DFT results

Au₂SrS₂ (space group I4₁/amd) was studied in r2SCAN+rVV10, where its maximum phonon frequency equals 372 cm⁻¹, its highest longitudinal-optic mode frequency at the Brillouin zone centre equals 372 cm⁻¹, its mean vibrational frequency equals 153 cm⁻¹, its Debye temperature from the mean phonon frequency equals 294 K, its widest phononic band gap equals 74 cm⁻¹ and its zero-point energy correction equals 28.5 meV atom⁻¹.

Within r2SCAN+rVV10, BaTm2S4 (space group Pnma) (at 300 K) is found to have a phonon frequency below which 50% of the heat is carried for a grain size of 100 nm of 59 cm⁻¹ and a phonon frequency below which 90% of the heat is carried for a grain size of 100 nm of 113 cm⁻¹.

Holes in Bi12SiO20 (space group I23) was studied in HSE06 with spin–orbit coupling, where its Seebeck coefficient S at T = 300 K and doping concentration 1e+18 cm⁻³ equals 612 μV K⁻¹, its Seebeck coefficient S at T = 300 K and doping concentration 1e+19 cm⁻³ equals 415 μV K⁻¹, its Seebeck coefficient S at T = 300 K and doping concentration 1e+20 cm⁻³ equals 228 μV K⁻¹ and its Seebeck coefficient S at T = 300 K and doping concentration 1e+21 cm⁻³ equals 80 μV K⁻¹.

Dy3Ga2 (space group I4/mcm) was studied in r²SCAN, where its formation energy equals -0.6 eV/atom.

Within r2SCAN with spin–orbit coupling, electrons as charge carriers in silver copper sulfide (space group Cmcm) (remark: The undoped crystal's own electrons and holes change the coefficient by 10 μV/K or more up to 10¹⁹ per cm³ at 600 K and up to 10¹⁹ at 900 K, and the second set's often at heavier doping and lower temperature too. Those values hang on the gap, and on giving electrons and holes the same relaxation time. r2SCAN usually makes a gap too narrow. HSE06 gives these bands a gap of 1.04 eV) is found to have a Seebeck coefficient S at T = 300 K and doping concentration 1e+18 cm⁻³ of -526 μV K⁻¹, a Seebeck coefficient S at T = 300 K and doping concentration 1e+19 cm⁻³ of -334 μV K⁻¹, a Seebeck coefficient S at T = 300 K and doping concentration 1e+20 cm⁻³ of -175 μV K⁻¹ and a Seebeck coefficient S at T = 300 K and doping concentration 1e+21 cm⁻³ of -59 μV K⁻¹.

Within r²SCAN, PdNdKO₃ (space group C2/m) (300 K) is found to have a median mean free path of heat-carrying phonons of 35 nm, a median group velocity vg of the heat carriers of 3.0 km s⁻¹ and a median phonon scattering time for heat-carrying modes of 11 ps.

Within r2SCAN+rVV10, LiAl2(OH)6Cl (space group P63/mcm) is found to have a ΔE_hull of 0.0 meV atom⁻¹, a cohesive energy of 4.55 eV/atom and a density of 2.08 g/cm³.

Within r²SCAN, 2H-MoTe2 (space group P63/mmc) is found to have a constant-volume temperature coefficient of the bandgap at 300 K of -0.22 meV/K, an electron-phonon zero-point renormalization of the band gap (fixed lattice) of -29 meV and a constant-volume vibrational band-gap renormalisation at 300 K of -76 meV.

Within r2SCAN with spin–orbit coupling, electrons as charge carriers in C₂H₆BiN₉OS (space group P-1) is found to have a Seebeck coefficient S at T = 300 K and doping concentration 1e+18 cm⁻³ of -692 μV K⁻¹, a Seebeck coefficient S at T = 300 K and doping concentration 1e+19 cm⁻³ of -493 μV K⁻¹, a Seebeck coefficient S at T = 300 K and doping concentration 1e+20 cm⁻³ of -294 μV K⁻¹ and a Seebeck coefficient S at T = 300 K and doping concentration 1e+21 cm⁻³ of -89 μV K⁻¹.

Electrons as charge carriers in Ag₂BaSe₂ (space group P-3m1) was studied in r2SCAN with spin–orbit coupling, where its max. power factor/τ (T = 300 K) equals 1.6 ×10¹⁰ W/(m K² s), its max. power factor/τ (T = 600 K) equals 4.2 ×10¹⁰ W/(m K² s) and its max. power factor/τ (T = 900 K) equals 7.5 ×10¹⁰ W/(m K² s).

Within r²SCAN, SnBeAg₂S₄ (space group I-42m) is found to have a highest longitudinal-optic (LO) polar mode frequency of 557 cm⁻¹.

lutetium niobate (space group C2/m) was studied in r²SCAN, where its ε∞ equals 4.05, its ε_ion equals 41.0, its refractive index equals 2.01, its birefringence δ equals 0.153, its normal-incidence reflectance below the band gap equals 0.113 and its electronic polarizability volume equals 10.7 Å³ per formula unit.

Within r2SCAN with spin–orbit coupling, electrons as charge carriers in Bi₂BaSe₄ (space group Cmcm) (remark: The undoped crystal's own electrons and holes change the coefficient by 10 μV/K or more up to 10¹⁸ per cm³ at 600 K and up to 10¹⁹ at 900 K, and the second set's often at heavier doping and lower temperature too. Those values hang on the gap, and on giving electrons and holes the same relaxation time. r2SCAN usually makes a gap too narrow. HSE06 gives these bands a gap of 0.38 eV) is found to have a Seebeck coefficient S at T = 300 K and doping concentration 1e+18 cm⁻³ of -256 μV K⁻¹, a Seebeck coefficient S at T = 300 K and doping concentration 1e+19 cm⁻³ of -105 μV K⁻¹ and a Seebeck coefficient S at T = 300 K and doping concentration 1e+20 cm⁻³ of -39 μV K⁻¹.

wadeite-type TiK₂Si₃O₉ was studied in r²SCAN, where its ε∞ equals 2.99, its ε_ion equals 7.29, its refractive index equals 1.73, its birefringence δ equals 0.086, its normal-incidence reflectance below the band gap equals 0.071 and its electronic polarizability volume equals 18.8 Å³ per formula unit.

yttrium scandate (space group Ibca) was studied in r²SCAN, where its mean linear CTE at 300 K equals 7.6 ppm/K, its mean coefficient of linear thermal expansion from 300 to 1000 K equals 9.0 ppm/K, its direction-averaged linear thermal expansivity at 300 K from a full quasi-harmonic calculation equals 7.9 ppm/K, its mode-averaged Grüneisen parameter ⟨γ⟩ at T = 300 K equals 1.49, its thermal pressure coefficient at 300 K equals 3.6 MPa/K and its volumetric expansion from zero-point vibrations relative to the static lattice equals 0.70 % of volume.

The Ta 4f core level of TaRu7 (space group P-6m2) (reference: tantalum, in space group 229) was studied in r²SCAN, where its Fermi-referenced EB equals 22.19 eV, its core-level shift equals 0.59 eV, its initial-state CLS equals 0.43 eV and its core-level shift due to final-state effects equals 0.16 eV.